Computed values

BaNd2CuO5 in P4/mbm (at 600 K) was studied in DFT-r2SCAN, where its phonon thermal conductivity along the a axis equals 2.0 W/(m K), its lattice contribution to the b-axis thermal conductivity equals 2.0 W/(m K) and its phonon thermal conductivity parallel to c equals 2.2 W/(m K).
Within DFT-HSE06, ZnAu₂F₈ in P2₁/c is found to have an optical dielectric constant of 2.63, a refraction index of 1.62, a birefringence Δn of 0.197, a R (below Eg) of 0.056 and an electronic polarizability of 12.9 Å³ per formula unit.
The oxygen 1s core state in t-HfO₂ was studied in DFT-HSE06, where its BE relative to the VBM equals 526.39 eV.
Within DFT-r2SCAN, double perovskite Ca₃TeO₆ (calculated at 300 K) is found to have a phonon frequency at 50% of cumulative κ_lat (grain size 100 nm) of 80 cm-1 and a phonon frequency at 90% of cumulative κ_lat (grain size 100 nm) of 254 cm-1.